Simulation summary

Mn3Co4Ga (Im-3m), (100) surface | r2SCAN | surface energy 2.05 J/m2
SbSeTh (001) surface (P4/nmm, no. 129) | r2SCAN | work function 3.41 eV